Simulation summary

r2SCAN on r2SCAN+rVV10 geometries predicts that a surface Ru atom (bonded to H and 9 Ru; 1.2 Å below the adsorbate-free surface's top heavy atom; one of 2 alike) beside intact adsorbed HfCp(NMe2)3 on (2×2)-O/Ru(0001) (0.25 ML, hcp hollow) (coverage 0.99 × 10¹⁴ cm⁻²) has a Bader charge on Ru in the ground state of 0.01 e and a QTAIM charge of Ru in the presence of the core hole, including the hole's charge of -0.27 e. LC-ωPBE-D3(BJ)/SMD//B3LYP-D4 with no outer waters predicts that the aqueous conversion of [Fe(C2H2N3)(H2O)5]⁺ (octahedral, quintet, ligand bound by 1 ring N) to [Fe(C2H3N3)(OH)(H2O)4]⁺ (octahedral, quintet, ligand bound by 1 ring N, protonated at ring N) (balanced by liquid water; ligand, in any protonation state: 1,2,4-triazole) (remark: not checked against measurements) has a standard Gibbs free energy change at 25 °C of 8.7 kJ mol⁻¹. LAK + Boltzmann transport with a constant mean free path predicts that CaAuCd in Pnma (r2SCAN-optimized geometry with lattice parameters b < a < c) (remark: the same calculation in r2SCAN missed its lab check) has an apparent carrier concentration from the magnitude of the mean Hall coefficient at 295 K of 7.54 ×10²² cm⁻³ and a Hall mobility per nm of mean free path at 295 K of 0.489 cm2/V·s. HSE gives a vacancy of Al next to interstitial H in wurtzite AlN in P63mc (charge 0, spin 1, about Cs symmetry, nucleus: Al with 4 N at 1.87 to 1.89 Å, 1.89 Å from the atom with the most spin, mean of 2 alike) (remark: the isotropic part lacks core polarization) an isotropic ²⁷Al HFCC of -11.8 MHz and a b(²⁷Al) = (A_∥ − A_iso)/2 of 0.82 MHz.